compound	system	method	remark	result
near-interface C dangling bond (three C–Si back bonds) in SiO₂/4H-SiC(112̄0) after H addition	distance 0.9 Å from interface 1 into 4H-SiC	DFT-r2SCAN	one site in one model; a lower structure may be missing; the same calculation in HSE06 missed its lab check	passivation energy E_pass vs. H₂ molecules at E_F = E_v + E_g/2 of 4H-SiC (exothermic if negative) -2.08 eV
substitutional Sn on an In site with added H near the amorphous HfO₂/amorphous In₃GaZn₂O₈ interface	d_int = 1.5 Å (in a-In₃GaZn₂O₈, from interface #1)	HISS	one site in one model; not checked against measurements	defect passivation energy, H₂ molecule reference, mid-gap Fermi level of amorphous In₃GaZn₂O₈ (negative = energy released) -1.89 eV
Al on In's site with added H near the interface of amorphous Al2O3 on amorphous In3GaZn2O8	2.3 Å into the amorphous In3GaZn2O8 from interface 1	DFT-HSE06	one site in one model; not checked against measurements	defect passivation energy, H₂ molecule reference, mid-gap Fermi level of amorphous In₃GaZn₂O₈ (negative = energy released) -2.63 eV
V_O with added H near the a-HfO₂/a-In₂O₃ interface	d_int = 2.0 Å (in a-HfO₂, from interface #1)	DFT-HSE06	one site in one model; a lower structure may be missing; the passivant doesn't stay bonded at the defect; not checked against measurements	defect passivation energy, H₂ molecule reference, mid-gap Fermi level of amorphous In₂O₃ (negative = energy released) -2.57 eV
Ga_In-H complex near the amorphous Al₂O₃/bixbyite In₂O₃(001) interface	site in bixbyite In₂O₃, depth 3.7 Å, origin at interface 1	DFT-HSE06	one site in one model; not checked against measurements	passivation reaction energy with respect to H₂ molecules, with the Fermi level at midgap of bixbyite In₂O₃ (negative = exothermic) -1.56 eV
O-deficient site (V_O) with 2 H added, close to the a-Al₂O₃/a-InGa₃Zn₂O₈ interface	d_int = 0.7 Å (in a-Al₂O₃, from interface #1)	HISS	one site in one model; a lower structure may be missing; the passivant doesn't stay bonded at the defect; includes a wider rearrangement of the stack; an unsure charge correction; not checked against measurements	defect passivation energy, H₂ molecule reference, mid-gap Fermi level of amorphous InGa₃Zn₂O₈ (negative = energy released) -4.29 eV
Si4O5N2 on Si(001)	Si dangling bond (backed by three Si, a model of the Pb1 centre) with added H near the interface, 1.1 Å into the Si from interface 2	DFT-r2SCAN	one site in one model; a lower structure may be missing; the same calculation in HSE06 missed its lab check	passivation energy relative to H₂ molecules (negative if exothermic) with the Fermi level at Si midgap -1.01 eV
an O vacancy with added 2 H near the interface of amorphous SiO2 on amorphous InGaZnO4 (model 2)	0.5 Å into the amorphous SiO2 from interface 2	DFT-r2SCAN	one site in one model; includes a wider rearrangement of the stack; the passivant doesn't stay bonded at the defect; not checked against measurements	defect passivation energy, H₂ molecule reference, mid-gap Fermi level of amorphous InGaZnO₄ (negative = energy released) -2.01 eV
a Ge dangling bond (backed by three Si) with added H near the interface of SiO2 on relaxed Si0.75Ge0.25(001)	0.6 Å into the Si0.75Ge0.25 from interface 2	HISS	one site in one model; a lower structure may be missing; the same calculation in HSE06 missed its lab check	E_pass (vs. H₂ molecules, E_F at Si₀.₇₅Ge₀.₂₅ midgap, exothermic if negative) -0.96 eV
V_O with added H near the a-Al₂O₃/a-InGaZnO₄ interface	d_int = 5.1 Å (in a-Al₂O₃, from interface #2)	HISS	one site in one model; includes a wider rearrangement of the stack; a lower structure may be missing; the passivant doesn't stay bonded at the defect; its depth differs with its charge; not checked against measurements	defect passivation energy, H₂ molecule reference, mid-gap Fermi level of amorphous InGaZnO₄ (negative = energy released) -1.78 eV
N dangling bond (backed by three Ga) with added H near the interface of SiO2 on the polar faces of GaN	1.1 Å from the SiO₂/N-face GaN(0001̄) interface (interface 2), on the GaN side	HISS	one site in one model; a lower structure may be missing; not checked against measurements	E_pass (vs. H₂ molecules, E_F at GaN midgap, exothermic if negative) -2.46 eV
Si dangling bond (backed by three O) with added H near the interface of SiO2 on Si(001)	d_int = 3.1 Å (in a-SiO₂, from interface #1)	DFT-HSE06	one site in one model; a lower structure may be missing; this method missed its lab check	passivation energy relative to H₂ molecules (negative if exothermic) with the Fermi level at Si midgap -2.02 eV